DFT results

monoclinic WMoSe2Te2 [Cm], 2D form, 3 ML | MACE-MPA-0+D3(BJ) (machine-learned potential) | cleaving energy: 0.53 J/m²
Al4PAsSb2 [P3m1], (11-20) surface, 8.3 Å film | EV93 | calculated minimum direct energy gap: 1.460 eV
tetragonal intermetallic MgPt2Ga [I4/mmm], lithium dopant on a magnesium site, 1 of 8 replaced | r2SCAN+D3(BJ) | substitution energy: -0.09 eV
tetragonal RhSbO4 [I41md], (110) slab, thickness t = 11.6 Å | DFT-HSE06 | conduction band minimum below the vacuum level: 5.30 eV
trigonal InGa5PSb5 [P3m1] | HSE03 | calculated highest occupied to lowest unoccupied eigenvalue gap: 0.000 eV
Ni3Sn-type La3Al [P63/mmc], (0001) surface, 13.4 Å film | DFT-HSE06 (remark: doubtful) | N(E) within ~0.2 eV of EF: 0.802 states/eV per atom
trigonal Fe2Co3Ge (iron cobalt germanide) [P-3m1], (10-10) slab, thickness t = 3.4 Å | DFT-PBEsol | mean nearest-neighbour distance: 2.260 Å | film thickness (nucleus to nucleus): 2.270 Å | closest atom–atom distance: 2.179 Å
hexagonal La5Pb3Se (lanthanum lead selenide) [P63/mcm] | rev-vdW-DF2 | N(E) within ~0.4 eV of EF: 0.738 states/eV per atom
alpha-FeSi2 | DFT (LDA) | N(E) within ~0.4 eV of EF: 0.418 states/eV per atom
tetragonal intermetallic Pd8TaIn7 [I4mm], closely spaced dopants | DFT-r2SCAN | N(E) within ~0.4 eV of EF: 0.411 states/eV per atom
orthorhombic ordered Hg0.5Zn0.5S [Pmc21], (010) slab, thickness t = 13.8 Å | r2SCAN+D3(BJ)-ATM | calculated band gap: 1.37 eV
cubic intermetallic TiTaMoIr [F-43m] | r2SCAN+SOC | formation energy per atom: -0.66 eV/atom
6R-TaS2 [R3m], lithium dopant on a tantalum site (site 2 of 2), 1 of 8 replaced | TM | N(E) within ~0.4 eV of EF: 0.462 states/eV per atom
rhombohedral LaHCl2 [R3m], 2D form, 2 ML | PET-OMAD-S+D3(BJ) (machine-learned potential) | cleaving energy: 0.35 J/m²
Nb5CrCN5 [Pm], Ti substituting for Nb (site 2 of 5), 1 in 10 | DFT-PBEsol (remark: not the ground state) | substitution energy: -1.25 eV
hexagonal intermetallic SrAu3Zn2 [P6/mmm] | DFT-PBEsol | bulk modulus B: 95 GPa
Ti2MoAu [P4/mmm] | DFT-r2SCAN | N(E) within ~0.4 eV of EF: 0.805 states/eV per atom
tetragonal Ag2HgI4 (silver mercury iodide) [I-42m], cadmium dopant on a mercury site, 1 of 8 replaced | DFT-HSE06 | lattice constant a: 6.609 Å | cell parameter along the c axis: 12.81 Å | average distance from the impurity site to the 4 nearest atoms: 2.819 Å | ΔV_atom/V_atom: 0.098 %
AuCu2Zn [Pmm2] | DFT-PBEsol | lowest optical phonon frequency at Γ (imaginary shown as negative): 91.10 1/cm
rhombohedral InAl4As4Sb [R3m], (11-20) slab, thickness t = 6.2 Å | DFT-r2SCAN | VBM depth below vacuum: 5.35 eV
trigonal LaTlI (lanthanum thallium iodide) [P-3m1], 2D form, 2 ML | HSE06+D3 | VBM depth below vacuum: 4.13 eV
monoclinic Ba2ZnNAs [P21/m], (010) slab, thickness t = 4.1 Å | DFT-PBEsol | VBM depth below vacuum: 2.36 eV
KLi2NiO2 [I4/mmm] | LDA+U | electron spin polarization in an energy window around EF: -100 % | largest single-site spin moment (m_max): 0.784 Bohr magnetons
Sb2Te5, 2D form | DFT-r2SCAN | conduction band minimum below the vacuum level: 4.27 eV
tetragonal Ti2Fe2IrRhAl2 [P-4m2], neutral antisite titanium on the rhodium sublattice, cell size N_atoms = 32 | DFT-PBEsol | calculated highest occupied to lowest unoccupied eigenvalue gap: 0.000 eV
rhombohedral intermetallic PtPdNi2 [R3m], (11-20) slab, thickness t = 6.7 Å | DFT-HSE06 | net spin moment: 0.74 μ_B/atom
orthorhombic K2Ag2GeSe4 [Fddd], (010) slab, thickness t = 6.8 Å | DFT-HSE06 | conduction band minimum below the vacuum level: 2.95 eV
Ca6SnO8 [Fm-3m], H substituting for O (6-fold site), 1 in 16 | sX-LDA (remark: doubtful) | total spin magnetic moment of the cell: 0.500 Bohr magnetons | largest single-site spin moment (m_max): 0.027 Bohr magnetons
ordered Sr0.5Ca0.5Ga, (010) surface slab, about 8 Å thick, orientation given in the ordered crystal's axes, with barium in place of the outermost calcium | vdW-DF-C09 | N(E) within ~0.2 eV of EF: 0.704 states/eV per atom
SbSeI [P21/c] | HSE06@PBE | calculated width of the largest electronic gap close to EF: 1.913 eV | calculated highest occupied to lowest unoccupied eigenvalue gap: 1.913 eV; vs experiment: SbSeI (Pnma): band gap 1.7 eV (single crystal, indirect)
trigonal CsMnInCl6 (cesium manganese indium chloride) [P312], (11-20) slab, thickness t = 6.5 Å | DFT-HSE06 | γ_surf: 0.11 J/m²
monoclinic intermetallic HfPt7 [C2/m], neutral nitrogen interstitial, 32-atom supercell, Pt-rich conditions | DFT-PBEsol | E_form: 2.73 eV